DFT results

| Crystal | Symmetry | Case | Method | Remark | Result |
|---|---|---|---|---|---|
| C38H40Cl6N6O2S2 | P-1, #2 | at 2 GPa | rVV10 | - | directionally averaged hole effective mass (harmonic mean) 0.841 m0 |
| potassium hexabromotellurate(IV) | I4/m, #87 | - | DFT-LDA | doubtful | directionally averaged hole effective mass (harmonic mean) 2.176 m0 |
| AlInS2 | Cm, #8 | - | r²SCAN | - | directionally averaged hole effective mass (harmonic mean) 0.365 m0; G_VRH 15.58 GPa; modulus of elasticity (Hill average) 38.00 GPa; Voigt-Reuss-Hill Poisson ratio ν_VRH 0.219; longitudinal wave speed c_L in a polycrystal 3.548 km/s |
| BeAs2 | C2/c | at 4 GPa | revTPSS | - | directionally averaged hole effective mass (harmonic mean) 0.174 m0 |